r²SCAN+rVV10 gives the reaction H2O(g) → OH* + H* (dissociative adsorption) at two bonded surface atoms (bare Ge and bare Ge) on H-covered Ge(110) surface, apart from the reacting sites (slab model with a 1.36 nm² lateral cell) a bond distance of the new O-Ge bond in the product state of 1.80 Å and a bond distance of the new H-Ge bond in the product state of 1.54 Å.